First-principles data

formula; space group; theory; volume [Å³/atom]
HfNbGe2Si2; C2; PBE; 16.3
NaLi5Sb2; P3m1; LDA; 20.0